Calculated properties

Eu2(CO3)F2 in Fmm2 by r²SCAN => volume per atom 13.8 Å3/atom
strontium borophosphate (SrBPO5) in P3_121 by r²SCAN => net spin moment 0.00 μB/atom
ZrCr4As2 in P4_2/mnm, double counting: fixed, kelvin: 600 by PBEsol+DMFT at 600 K with a fixed double counting, paramagnetic => paramagnetic DMFT band gap 0.0 eV, ratio of the DMFT effective mass to the band mass 3.1, γ_DMFT per f.u. 79.8 mJ/(mol K²), maximum persistent local moment μ_loc (one Cartesian component, paramagnetic DMFT) 1.6 μB, maximum DMFT instantaneous local moment √⟨m_z²⟩ 2.63 μB
PdCl in Cmcm by optB86b-vdW => volume per atom 20.8 Å3/atom
arsenic pentachloride (AsCl5) in R3m by r2SCAN+D4 => formation energy per atom -0.60 eV per atom
Tl2CdSiSe4 in I-42m by r2SCAN+rVV10 => computed E_gap 1.05 eV
Ba5Sb3 in P6_3/mcm by r²SCAN => maximum local magnetic moment 0.06 μB, volume magnetization μ0M 0.03 T
Rb7Br9 in P2/m by r²SCAN => formation energy per atom -1.75 eV per atom